Within r²SCAN, Y3HfCo8 [R3m, no. 160] is found to have an EFG Vzz (Hf) of 1.80 ×10²¹ V/m², a Hf quadrupolar asymmetry parameter ηQ of 0.00, a Hf NQCC (absolute value) of 146 MHz and a highest Hf NQR frequency of 31.4 MHz.
Within r²SCAN, rhombohedral Cr2Se3 is found to have an EFG Vzz (Se) of 7.45 ×10²¹ V/m² and a Se quadrupolar asymmetry parameter ηQ of 0.19.
SiP4H8 [P21/c, no. 14] was studied in r²SCAN+rVV10, where its EFG Vzz (Si) equals 0.57 ×10²¹ V/m² and its Si quadrupolar asymmetry parameter ηQ equals 0.39.
Within r²SCAN, RaZn2Si2O7 [Cmcm] is found to have an EFG Vzz (Si) of 3.06 ×10²¹ V/m² and a Si quadrupolar asymmetry parameter ηQ of 0.63.